According to r2SCAN, a (101)-oriented GaAl2As3 surface in Cc has a γ_surf of 0.82 J m-2. According to r²SCAN+U, a (010)-oriented Sr16Ni15IrO48 surface in P-1 has a γ_surf of 0.70 J m-2. At the r2SCAN level, a (110)-oriented wurtzite-derived Mg2SbN3 surface shows a γ_surf of 1.76 J m-2. According to r2SCAN, a (110)-oriented Ag2TaNbO6 surface in P4/mmm has a γ_surf of 1.00 J m-2. According to r2SCAN, a (11-21)-oriented ErPt5 surface in P6/mmm has a γ_surf of 1.56 J m-2. According to r2SCAN, the (011) surface of NaRu2O4 in Pnma has a γ_surf of 1.32 J m-2. At the r2SCAN level, a (021)-oriented ScIr32In15B32 surface in C2/m shows a γ_surf of 1.68 J m-2. According to r2SCAN, a (131)-oriented ScRh2Si surface in Cmcm has a γ_surf of 1.85 J m-2. According to r²SCAN+rVV10, a (10-10)-oriented Th2ReAl3 surface in P6_3/mmc has a γ_surf of 1.57 J m-2. According to r²SCAN+U, the (010) surface of Ti2VO4 in Fdd2 has a γ_surf of 1.37 J m-2. At the r²SCAN+rVV10 level, a (131)-oriented Ca3C3Cl2 surface in Cmcm (remark: may be polar) shows a γ_surf of 0.91 J m-2. At the r2SCAN level, a (21-30)-oriented NiAs-type CrSb surface in P6_3/mmc shows a γ_surf of 1.11 J m-2. According to r²SCAN+rVV10, the (114) surface of Sr8Sb4OF2 in I4/mmm has a γ_surf of 0.71 J m-2. According to r2SCAN, the (111) surface of Pr2ScSi2 in P4/mbm has a γ_surf of 1.33 J m-2. At the r2SCAN level, the (101) surface of ScNi6Zn6 in Immm (no spin) shows a γ_surf of 1.65 J m-2. According to r2SCAN, a (210)-oriented HfCoAs surface in Pnma (ISPIN = 1) has a γ_surf of 1.60 J m-2.